Simulation summary

Q: What does r2SCAN give for Sc$_{3}$VO$_{6}$ [R$\bar{3}$] (remark: the magnetic order is undecided)?
A: The largest atomic moment is 1.52 μB, the magnetisation is 0.20 T and the lead of parallel spins over the best other order is 1 meV per magnetic atom.

Task: estimate the r2SCAN result for GaCrO$_{3}$ [R$\bar{3}$].
Answer: largest atomic moment 2.39 μB, magnetisation 0.00 T and lead of parallel spins over the best other order -49 meV per magnetic atom

Q: What does r2SCAN give for Co$_{3}$P [I$\bar{4}$]?
A: The largest atomic moment is 1.81 μB, the magnetisation is 1.03 T, the size of the spin polarisation at Fermi level is 51 % and the lead of parallel spins over the best other order is 49 meV per magnetic atom.

Q: What does r2SCAN+U give for Li$_{5}$Cu$_{6}$(P$_{2}$O$_{7}$)$_{4}$ [P$\bar{1}$] (remark: the magnetic order is undecided)?
A: The largest atomic moment is 0.74 μB, the magnetisation is 0.12 T, the size of the spin polarisation at Fermi level is 100 % and the lead of parallel spins over the best other order is 1 meV per magnetic atom.